Calculations on the band of the O-C stretch of CH3 bonded to O (the 3rd highest in wavenumber of 3 such; one mode per cell) at the reacting site before the step O-Hf(OMe)3* → O-HfH(OMe)2* + H2C=O (earlier: Hf(OMe)4 monomer binds at O-H and loses OMe as MeOH) on α-cristobalite SiO2(101) slab bearing 4.9 single silanols (≡Si-OH) per square nanometer of surface (1.6 nm² cell) with DFT (PBEsol) (remark: not checked against measurements; rough, from few k-points) yield an IR band intensity per simulation cell (sum over both field directions parallel to the surface) of 230 km/mol.

Calculations on the reaction Ru(C6H6)(chd)* → Ru(chd)* + C6H6* on Ru(10-11) (chd: 1,3-cyclohexadiene) with harmonic transition-state theory on rev-vdW-DF2 (remark: this method missed its lab check on barriers; an adsorbate's ring lies on the surface, and has nearly left its metal; the path may rise further; only an estimate, as no saddle converged; further bonds break past the saddle) yield a lg(k_rev/s⁻¹) at 300 °C, site-normalised, unit coverages of -20.3.

Calculations on the gas-phase protolysis TiCpCl3 + N2H4 → Ti(NH2NH)Cl3 + CpH with ωB97X-D3(BJ) yield an entropy of activation at 298 K with respect to the free reactants (singlet channel, 1 bar standard state) of -190.7 J/(mol K) and a ΔZPVE from the separated reactants to the singlet TS of -10.6 kJ mol⁻¹.

With r2SCAN molecular dynamics, we obtain for the recoil ejection of F from the surface of AlN (0001) bearing three F atoms for each four Al atoms of the top layer (kick along the outward normal to the F atom, which has 1 F-Al bond to the surface and is outermost, 1.00 nm² cell at 0 K, one trajectory after a recoil of 8.022 eV) (remark: the fragment may still share charge with the slab where its flight was stopped) a ΔE_pot(t = 6.18 fs) of 1.53 eV, a ΔE_pot(t = 13.32 fs) of 3.27 eV, a ΔE_pot(t = 20.29 fs) of 4.38 eV, a ΔE_pot(t = 30.09 fs) of 5.40 eV and a ΔE_pot(t = 41.41 fs) of 5.96 eV.

With r2SCAN+rVV10, we obtain for octafluorocyclobutane adsorbed on fluorinated rutile SnO2(110), with 4.7 terminal F and 4.7 bridging F per nm² (coverage 0.78 per nm², intact) an adsorbate net charge from Bader analysis of -0.01 e and an adsorption-induced vacuum level shift of -0.20 eV.

With PBEsol at r2SCAN's lattice, we obtain for a complex of a Si atom occupying a Zn lattice site and an Ag atom occupying a Zn lattice site in zincite (ZnO) (charge +1, C1 symmetry) an interatomic distance d_Si–O from the defect Si, averaged over 4 adjacent O atoms of 1.669 Å.

With RPBE, we obtain for diffusion of the interstitial O along the coincidence interface of Al3Sc(111) with Ru(0001) (matched at 3:13 surface cells, rotated by 16.1°, Ru strained by 2.7% and 2.7%) (remark: the same calculation in r2SCAN missed its lab check; an idealized interface) a segregation energy referenced to the identical defect in bulk Al3Sc (negative values favor segregation) of -0.47 eV.

Calculations on an In atom (with a share of the trapped electrons; neighbours O at 2.19, 2.22, 2.40 and 2.44 Å; nearest metal Zn at 2.94 Å; 1.94 Å from the defect) at an O vacancy with one H 2.2 Å away (charge -1; as H on metal; the missing O was bonded to 1 In and 3 Zn; the metals nearest to the vacant site are Zn at 1.5 Å, In at 1.9 Å, Zn at 2.4 Å, Zn at 2.5 Å and Zn at 3.7 Å) in amorphous In-Ga-Zn oxide (In:Ga:Zn = 2:1:2) with r2SCAN meta-GGA (remark: not checked against measurements; a learned potential made the glass; metals trap two of the electrons, and in HSE06 such forms are almost never as stable as charge +1; without the cell's charged background, about 0.2 eV higher per unit of positive charge; with the core hole its sign may differ) yield an initial-state In 1s core-level shift (CLS) from the mean In binding energy in the defect-free film of 0.47 eV and a change in the atom's initial-state In 1s binding energy on introducing the defect of 0.00 eV.

Calculations on a B atom (in B2H5; bonded to 3 H and B, and to 3 Co of the surface) of the adsorbed product of the step B2H6 → H* + B2H5* (B2H6 dissociates at its B-H bond) on pristine Co(0001) (coverage 1.19 per nm²) with r2SCAN+rVV10 (remark: the product may have lower forms) yield a smallest bond length d(B–H) of 1.29 Å, a B-H bond length (max) of 1.35 Å, an interatomic distance between bonded B atoms of 1.77 Å, a shortest B–Co bond length to the surface of 2.01 Å, a longest B–Co bond length to the surface of 2.19 Å and a height z (z = 0 at the top heavy atom of the adsorbate-free surface) of 1.6 Å.

With r2SCAN meta-GGA, we obtain for a Mn atom occupying an Al lattice site in cubic ScAl [Pm-3m] (rich limits set by the pure elements or spontaneous vacancies, ignoring other compounds) (remark: not checked against measurements) a solution energy of Mn under Sc-rich conditions, relative to bulk Mn of -0.32 eV and a solution energy of Mn under Al-rich conditions, relative to bulk Mn of 0.66 eV.

With HSE06 on r2SCAN geometries, we obtain for a Zn atom (bonded to 3 O; to 4 O without the defect; 2.73 Å from the defect) at interstitial H (charge -1; as a hydroxyl; nearest metals Zn at 2.2 Å, Zn at 2.3 Å, Zn at 2.3 Å, Zn at 2.4 Å and Zn at 2.5 Å) in amorphous gallium zinc oxide with an atomic Ga:Zn ratio of 1:5 (remark: such values missed their lab check; a learned potential made the glass; it may ionize in a larger cell; metals trap two of the electrons, and in HSE06 such forms are almost never as stable as charge +1) a ⁶⁷Zn quadrupole coupling constant (C_Q) of 22.6 MHz.

With rev-vdW-DF2, we obtain for the band of the Al-Cl stretch of Cl bonded to Al (one mode per cell) at the reacting site before the step MoCl4* → MoCl3* + Cl* (earlier: MoCl5 dissociates at its bond to Cl) on bare Al(111) surface (1.1 nm² cell) (remark: such values missed their lab check in r2SCAN+rVV10) a harmonic wavenumber of 426 cm⁻¹.

With transition-state theory on ωB97M-V//r2SCAN+rVV10 with a CCSD(T) cluster correction, we obtain for the etch step (*Ge)3GeF + H2O(g) + H2O(g) → (*Ge)3Ge(OH) + HF(g) + H2O(g) (H2O replacing F, with a second H2O as the proton's relay) on Ge(111) with one F bonded to every outermost Ge atom (1.25 nm² cell) (remark: r2SCAN+rVV10 missed its lab check on barriers; the products lie above the transition state) a log10(k/s⁻¹) from the adsorbed state at 25 °C of 10.6, a log10(k/s⁻¹) from the adsorbed state at 250 °C of 11.6 and a log10(k/s⁻¹) from the adsorbed state at 600 °C of 12.0.

Calculations on an O atom (bonded to 3 In; 3.15 Å from the defect) at an O vacancy (charge +2; the missing O was bonded to 3 In and 1 Ga; nearest metals Ga at 2.0 Å, In at 2.3 Å, In at 2.4 Å, In at 2.9 Å and In at 3.5 Å) in amorphous In-Ga-Zn oxide (In:Ga:Zn = 10:1:1) with LAK on r2SCAN geometries (remark: such values missed their lab check; a learned potential made the glass; includes a lasting rearrangement of the glass) yield a ¹⁷O C_Q of 5.00 MHz.

Calculations on the band of the symmetric N-C stretch of CH3 bonded to N (one mode per cell) at the reacting site after the step SiMe3(NMe2) → SiMe3* + NMe2* on bare monoclinic HfO2(-111) (1.3 nm² cell) with r2SCAN+rVV10 (remark: the product may have lower forms) yield an average length of the stretching bonds of 1.477 Å and an interatomic force constant along the bond axis, from the Cartesian Hessian of 16.5 eV/Å².

Calculations on the 13 O atoms (those within 4 Å of the defect) at an O vacancy (charge 0; the missing O was bonded to 1 Ga and 3 Zn; nearest metals Ga at 1.4 Å, Zn at 2.0 Å, Zn at 2.4 Å, Zn at 2.5 Å and Ga at 3.4 Å) in amorphous Ga-Zn oxide (Ga:Zn = 1:2) with r2SCAN meta-GGA (remark: not checked against measurements; a learned potential made the glass; includes a lasting rearrangement of the glass) yield a mean initial-state ΔEB(O 1s) relative to the same atoms with no defect of -0.39 eV.